DFT results

Within r2SCAN+rVV10, BiSbF in P21/c is found to have a mean atomic volume of 25 Å³/atom.
NaC2O2 in P21/c was studied in diffusion Monte Carlo on cohesion (with LDA's fixed nodes, against r2SCAN), where its ΔE$_{coh}$ (DMC − DFT) equals -0.09 eV per atom.